{"compound": "tetragonal YPO4(100) deposited on tetragonal TlInTe2(110)", "method": "r²SCAN+rVV10", "work of separation [J/m²]": 0.408, "shortest distance across [Å]": 2.70, "interface dipole [eV]": 0.129}
{"compound": "Fddd RuAl2(001) on P63/mmc MoS2(0001)", "method": "r²SCAN+rVV10", "work of separation [J/m²]": 0.874, "shortest distance across [Å]": 2.37, "interface dipole [eV]": -0.368}
{"compound": "bcc Li(100) deposited on tetragonal NbAs(103), fit 4", "method": "r²SCAN+rVV10", "work of separation [J/m²]": 1.87, "shortest distance across [Å]": 2.43, "contact potential [eV]": -1.85}
{"compound": "orthorhombic NiSi(111) deposited on β-Mo2N(001)", "method": "r²SCAN+rVV10", "work of separation [J/m²]": 3.27, "shortest distance across [Å]": 1.94, "contact potential [eV]": 0.703}
{"compound": "cubic Si(100) deposited on tetragonal ZrO2(100)", "method": "r²SCAN+rVV10", "work of separation [J/m²]": 1.62, "shortest distance across [Å]": 1.70, "interface dipole [eV]": 2.44}
{"compound": "I4/mmm TiH2(101) on Fm-3m Cu(111), fit 3", "method": "r²SCAN+rVV10", "work of separation [J/m²]": 2.35, "shortest distance across [Å]": 1.74, "contact potential [eV]": -0.746}
{"compound": "orthorhombic FeP2(010) deposited on hexagonal MoS2(0001)", "method": "r²SCAN+rVV10", "work of separation [J/m²]": 0.374, "shortest distance across [Å]": 3.28, "interface dipole [eV]": -0.0400}
{"compound": "fcc Au(111) deposited on orthorhombic Cu3Ge(100)", "method": "r²SCAN+rVV10", "work of separation [J/m²]": 2.47, "shortest distance across [Å]": 2.49, "contact potential [eV]": 0.201}